Calculated properties

| Compound | Symmetry | Case | Method | Arithmetic mean of the Voigt and Reuss shear moduli [GPa] | Young's modulus (Voigt–Reuss–Hill average) [GPa] | Elastic constant C11 [GPa] | Elastic constant C12 [GPa] | Elastic constant C13 [GPa] | Elastic constant C33 [GPa] |
|---|---|---|---|---|---|---|---|---|---|
| CuAl3As2S2 | No. 115 | on the lattice of CuAl3As2Se2 | PET-OMat-S (machine-learned potential) | 35.30 | 84.97 | 105.5 | 10.73 | 30.15 | 77.29 |